LaLuS2F2 (#12) / PBEsol / calculated band gap: 2.0 eV
CsTiO6I (#149) / LDA / calculated band gap: 1.9 eV
La2Ag2O5 (#12), under 8 GPa pressure / rev-vdW-DF2 / calculated band gap: 0.0 eV
NbRhPtAg (#119) / rMS-RPBEl / calculated band gap: 0.0 eV
ZrHfNbN3 (P3m1), -1.5% biaxial strain in the (0001) plane / r²SCAN+SOC / calculated band gap: 0.0 eV
Ge2N2O (#44), (001) biaxial strain, ε = +1.6% / HSE06 / calculated band gap: 4.0 eV
MgSe (magnesium selenide) (#136), (100) biaxial strain, ε = -0.8% / HSE06 / calculated band gap: 3.7 eV; vs lab value: unstrained MgSe (zincblende, F-43m): band gap = 4.0 eV
Au2PtZn4 (#166) / HSE06 / calculated band gap: 0.0 eV
PtS2Cl2 (#12), uniaxial strain ∥ [010]: +2.4% / LDA (VWN) / calculated band gap: 0.4 eV
Cu2GaScTe4 (#82), lattice parameters set to Cu2GaAlTe4 values / GW (G0W0@r²SCAN) / calculated band gap: 1.3 eV
MgSnBr6 (#148) / HISS+SOC / calculated band gap: 2.7 eV
LaPtSbO6 (#149), (0001) biaxial strain, ε = +0.8% / HSE12 / calculated band gap: 4.6 eV